At the r2SCAN+rVV10 level, the band of the O-H stretch of hydrogen-bonded OH bonded to Si (the higher in wavenumber of 2 such; one mode per cell) at the reacting site after the step O-MoCl4* + H2O → O-MoCl3(OH)* + HCl (earlier: MoCl5 binds at O-H and loses Cl as HCl) on OH-terminated α-cristobalite SiO2(101) with 4.9 single Si-OH groups per nm² (1.6 nm² supercell) (remark: such values missed their lab check in r2SCAN+rVV10; the product may have lower forms) shows a harmonic frequency of 3651 1/cm and a ν̃_harm with H replaced by ²H of 2660 1/cm.